Computed values

r²SCAN+rVV10 run on Ge on B's site beside a vacancy of N in free-standing monolayer h-BN (remark: not checked against measurements) finished: complex binding energy (neutral defects, positive if bound) = 4.29 eV
hybrid DFT (HSE06) run on vacancy of Se beside a vacancy of Se in free-standing monolayer PdSe2 (pentagonal) (remark: not checked against measurements) finished: complex binding energy (neutral defects, positive if bound) = -0.13 eV